crystal; space group; system; theory; remark; result
PZT 50/50; #160; point defect Pd_Ti, μi = μi(pure element) for every species; r2SCAN with HSE06 band edges; not checked against measurements; "defect formation energy at mid-gap 9.00 eV; stable charge state q at midgap EF 0.00 e"
cristobalite-like germanium diselenide; #122; point defect Ta_i, μi = μi(pure element) for every species; hybrid DFT (HSE06); "a lower state may be missing; a hybrid suits this metal reservoir poorly; not checked against measurements"; "defect formation energy at mid-gap 1.53 eV; stable charge state q at midgap EF 1 e; formation energy in the +3 charge state with the Fermi level at the valence band maximum -1.09 eV; formation energy in the +2 charge state with the Fermi level at the valence band maximum -0.80 eV; formation energy in the +1 charge state with the Fermi level at the valence band maximum 0.31 eV; formation energy in the 0 charge state with the Fermi level at the valence band maximum 1.62 eV"
luzonite Ga3AlAs4; #215; point defect K_Ga, ordered compound, μi set to the pure elements; rev-vdW-DF2 with HSE06 band edges; "not converged with the cell's size; not checked against measurements"; "defect formation energy at mid-gap 2.88 eV; stable charge state q at midgap EF -2 e"
YAG (YAG); -; point defect Li_Al, 24d site, coordinated by 4 O at 1.77 Å on average, elemental reservoirs; r2SCAN with HSE06 band edges; not checked against measurements; "defect formation energy at mid-gap 4.77 eV; stable charge state q at midgap EF -2 e"
monoclinic arsenic triselenide; -; point defect Be_As, Wyckoff 4e, CN = 3 (Se), ⟨d⟩ = 2.42 Å, μ = μ(pure element) for each species; r2SCAN+rVV10 with HSE06 band edges; not checked against measurements; "defect formation energy at mid-gap -0.53 eV; stable charge state q at midgap EF -1 e"
ScAl7N8; #8; point defect Ir_Sc, ordered compound, μi set to the pure elements; r2SCAN with HSE06 band edges; not checked against measurements; "defect formation energy at mid-gap 7.54 eV; stable charge state q at midgap EF 1 e"
3R-molybdenum disulfide; -; point defect Bi_S, at the 3a Wyckoff position, CN = 3 (Mo), d_avg = 2.40 Å, Δμi = 0 for all exchanged species, referenced to the pure elements; rev-vdW-DF2 with HSE06 band edges; "not converged with the cell's size; not checked against measurements"; "defect formation energy at mid-gap 2.13 eV; stable charge state q at midgap EF -1 e"
GaAl3P4; P-43m; interstitial C, an ordered alloy, with the pure elements as reservoirs; rev-vdW-DF2 with HSE06 band edges; "a lower state may be missing; not checked against measurements"; "defect formation energy at mid-gap 4.41 eV; stable charge state q at midgap EF 0.00 e"